Simulation summary

Calculations on GaInAsSb (No. 25) with DFT-PBE yield a volume of 29.9 Å³ per atom. With DFT (LDA), we obtain for NiAuSn8 (No. 21) (-1% biaxial strain in the (001) plane) a volume of 22.5 Å³ per atom. With PET-OMat-S (machine-learned potential), we obtain for Hf2Nb2TiC5 (No. 107) (at 8 GPa) a volume of 11.3 Å³ per atom. With DFT-PBE, we obtain for CSiO4 (C2221) a volume of 10.6 Å³ per atom.